Formula; Symmetry; Method; Energy separation ΔE to the next valence band [eV]
alpha-OsP4; P21/c; r2SCAN meta-GGA; 0.00
Sr3GeAs4; Pnma, no. 62; r2SCAN+rVV10; 0.00
BaSrMgAsP; Cmc21, no. 36; r2SCAN+rVV10; 0.18
Ca2VO3(AsO4); Cm, no. 8; r2SCAN meta-GGA; 0.06